Calculated properties

- α-cristobalite SiO2(101) surface with 4.9 single silanol groups per nm², band of the Si-O stretch of OH bonded to Hf and Si (one mode per cell) at the reacting site after the step O-HfCl3* + H2S → O-HfCl2(SH)* + HCl (earlier: HfCl4 binds at O-H and loses Cl as HCl), supercell cross-section 1.6 nm²: DFT-PBEsol (remark: not checked against measurements; the product may have lower forms) IR intensity per cell with the field normal to the surface 51 km/mol
- MgO (magnesia), Sc on the Mg site next to Ga on the Mg site (Sc_{Mg}–Ga_{Mg}), charge -1, spin 1/2, about C2v symmetry, nucleus: O with 4 Mg at 1.89 to 2.14 Å and 1 Sc at 2.15 Å, 2.15 Å from the atom with the most spin, mean of 2 alike: DFT-HSE06 smallest-magnitude principal value of the ¹⁷O hyperfine tensor -0.55 MHz, ¹⁷O A-tensor eigenvalue of intermediate magnitude 1.18 MHz, largest-magnitude principal value of the ¹⁷O hyperfine tensor -9.15 MHz, core spin-polarisation contribution to A_iso(¹⁷O) 2.59 MHz
- free-standing La2O3 (11-20) thin film of 12 cation layers (hexagonal, P-3m1), indexing cell: 3.9 × 3.9 × 6.1 Å, adsorbates: none: r2SCAN+rVV10 (remark: not checked against measurements) distance between cation planes 1 and 2, counting inward from the surface (average of top and bottom faces) 1.859 Å, distance between cation planes 2 and 3, counting inward from the surface (average of top and bottom faces) 2.013 Å, distance between cation planes 3 and 4, counting inward from the surface (average of top and bottom faces) 1.954 Å, distance between cation planes 4 and 5, counting inward from the surface (average of top and bottom faces) 1.969 Å, distance between cation planes 5 and 6, counting inward from the surface (average of top and bottom faces) 1.959 Å, distance between cation planes 6 and 7, counting inward from the surface (average of top and bottom faces) 1.966 Å
- amorphous 1:1:2 indium-gallium-zinc oxide, interstitial H (charge -1; with two electrons trapped on metals): DFT-r2SCAN (remark: not checked against measurements; a learned potential made the glass; with the core hole its sign may differ; most sites may ionize in a larger cell; some sites aren't minima in HSE06; most sites include a lasting rearrangement of the glass; most sites are probably less stable than at charge +1) 1σ of ΔEB(O 1s, initial state) over 33 sites, each averaged over O within 4 Å of the defect except hydroxyl O, referenced to those atoms without the defect 0.12 eV
- Ru(0001)-p(2×2)-O (θ = 1/4, hcp sites), O atom (in CH3O; bonded to C, and to 3 Ru of the surface) of the adsorbed product of the step MeOH → OMe* + H* (MeOH dissociates at a bond to H), areal coverage of 0.99 per square nanometer: PBEsol ΔSCF on r2SCAN+rVV10 geometries (remark: the product may have lower forms) binding energy of the O 1s photoemission line (zero at the Fermi level, calibrated using one measured line) 531.66 eV
- gas-phase formation of SiI4 and HCl from SiClI3 and HI by protonolysis: transition-state theory with Eckart tunneling on ωB97M-V//ωB97X-D3(BJ) (remark: this method missed its lab check on rates) log10 of the bimolecular rate constant in cm³/(molecule·s) at 100 °C (high-pressure limit) -39.3, log10 of the bimolecular rate constant in cm³/(molecule·s) at 200 °C (high-pressure limit) -33.8, log10 of the bimolecular rate constant in cm³/(molecule·s) at 300 °C (high-pressure limit) -30.2, log10 of the bimolecular rate constant in cm³/(molecule·s) at 400 °C (high-pressure limit) -27.7
- a Ga dangling bond (backed by three N) with Si in place of the Ga near the interface of SiO2 on the polar faces of Al0.25Ga0.75N, 0.5 Å into the Al0.25Ga0.75N from interface 1, the metal face, (0001), of Al0.25Ga0.75N against SiO2: DFT-HSE06 (remark: one site in one model) total spin moment in charge state +2 0.00 Bohr magnetons, closest-neighbor bond length of the Si atom, to N, charge state +2 1.706 Å, partial charge of the silicon atom from intrinsic atomic orbitals, charge state +2 1.50 e
- α-aluminium oxide, Y on the Al site next to C on the O site (Y_{Al}–C_{O}), q = 0, S = 1, approximate C1 symmetry: PBEsol on HSE06 geometries summed spin population Σρ(Al) 0.13 electrons, summed spin population Σρ(C) 1.39 electrons, summed spin population Σρ(O) 0.40 electrons, summed spin population Σρ(Y) 0.07 electrons
- a regular Si-O bond near the interface of HfO2/SiO2 on Si0.75Ge0.25(001) strained to Si, 1.7 Å into the amorphous SiO2 from interface 1, the upper (001) face of Si0.75Ge0.25 against SiO2, total charge 0, reaction: among the atoms of Si-O + H2, a step that breaks Hf-H and H-H and forms O-H and Si-H: r2SCAN+rVV10 + transition-state theory with a kT/h prefactor (remark: one path at one site in one model; a more direct path may be much lower; not checked against measurements) log10 of the ZPE-corrected forward rate constant in s⁻¹ at 125 °C -25.0, log10 of the ZPE-corrected forward rate constant in s⁻¹ at 400 °C -9.3, log10 k_−1 (k_−1 in s⁻¹, reverse step, ZPE-corrected) at 125 °C 2.4, log10 k_−1 (k_−1 in s⁻¹, reverse step, ZPE-corrected) at 400 °C 6.9
- single-layer SnS-type SiGeS2 with upper Si/S and lower Ge/S atoms, in a form that is relaxed from a start with the two planes slid opposite ways, and the metals close together between the chalcogens, on the polar form's lattice: DFT-PBEsol (remark: not checked against measurements; the gap closes away from the polar form, so it's sensitive to the k-mesh) energy relative to the polar phase -410.51 meV per 4-atom cell
- the reaction Al(dmap)(CH3)2* → Al(CH3)2* + dmap* on Al/Cu-terminated θ-CuAl2(101), dmap: 1-dimethylamino-2-propoxide: rev-vdW-DF2 (remark: this method puts whole depositions too far uphill) reaction energy for separately adsorbed reactants and products 0.20 eV
- gas-phase formation of Si(CH3)(OCH3)3 and CH4 from Si(CH3)2(OCH3)2 and CH3OH by protonolysis: transition-state theory with Eckart tunneling on r2SCAN-D4//ωB97X-D3(BJ) (remark: the same calculation in ωB97M-V missed its lab check on rates) log10 of the bimolecular rate constant in cm³/(molecule·s) at 100 °C (high-pressure limit) -36.4, log10 of the bimolecular rate constant in cm³/(molecule·s) at 200 °C (high-pressure limit) -32.0, log10 of the bimolecular rate constant in cm³/(molecule·s) at 300 °C (high-pressure limit) -29.0, log10 of the bimolecular rate constant in cm³/(molecule·s) at 400 °C (high-pressure limit) -26.9
- the gas-phase protolysis Ti(CH3CH(CH3)O)4 + HI → Ti(CH3CH(CH3)O)3I + CH3CH(CH3)OH: ωB97M-V//ωB97X-D3(BJ) (remark: this method missed its lab check on activation energies; the saddle lies below the separated products) activation enthalpy ΔH‡ at 298 K for the singlet pathway from isolated reactants -27.0 kJ/mol
- bare (0001) face of beta-Si3N4, surface N atom (bonded to 2 Si, and to Cl of the adsorbate; 0.3 Å below the adsorbate-free surface's top heavy atom) beside reacted ClF3 (split into Cl (on N) and 3 × F (on Si)), areal coverage of 0.67 per square nanometer: r2SCAN ΔSCF on r2SCAN+rVV10 geometries (remark: its lab check passed, but had no case like this; the surface is metastable, as it has a lower form; other products may be lower) binding energy Eb of the nitrogen 1s level with respect to the vacuum level of the surface without adsorbates (calibrated to one measured line) 404.43 eV, N 1s core-level shift with respect to the substrate line 1.79 eV, ΔBE_initial(N 1s) vs. substrate peak 1.75 eV, final-state term of ΔEB(N 1s) relative to the substrate peak 0.04 eV
- As vacancy near the interface of pseudomorphic Al0.25Ga0.75As on GaAs(001), depth 9.2 Å in GaAs from interface 1, 4 Ga nearest neighbours: DFT-HSE06 (remark: one site in one model; a metastable level; this method missed its lab check; includes rebonding) trap energy ET − Ev in GaAs band-edge reference, vertical transition 0 → -1 1.08 eV, relaxation energy after the vertical transition from charge 0 to -1 0.48 eV, trap energy ET − Ev in GaAs band-edge reference, vertical transition -1 → 0 0.12 eV, relaxation energy after the vertical transition from charge -1 to 0 0.48 eV, mass-weighted atomic displacement on charge capture or emission, ΔQ (0/-1) 11.8 amu^½ Å
- tetragonal P4mm PbZr0.5Ti0.5O3(001) ferroelectric capacitor with Cr(001) electrodes under short-circuit boundary conditions, 17 cation planes thick, ending in PbO, ordered alloy, bcc Cr strained to fit the film, abrupt single-domain model, at the interface that the polarization points toward: r2SCAN+rVV10 (remark: not checked against measurements) number of contacts per unit area between film O and electrode Cr atoms 6.3 per nm², d_min(O_film–Cr_electrode) 1.91 Å, mean contact distance between the film's oxygen and the electrode's chromium atoms 1.96 Å, number of contacts per unit area between film Pb and electrode Cr atoms 18.9 per nm², d_min(Pb_film–Cr_electrode) 2.52 Å, mean contact distance between the film's lead and the electrode's chromium atoms 3.11 Å